According to r2SCAN+rVV10//rev-vdW-DF2, the reaction CO2* → CO* + O* on Si-terminated MnP-type RhSi(011) (axes b < a < c) (remark: not checked against measurements) has a reaction energy (each species adsorbed separately) of 0.52 eV.
According to optB88-vdW//rev-vdW-DF2, the reaction MoO(CH3)Cl2* + H* → MoOCl2* + CH4* on Mo(110) (remark: this method puts whole depositions too far uphill; a bond is so stretched that an adsorbate may be little more than its pieces) has a reaction energy (each species adsorbed separately) of 0.29 eV.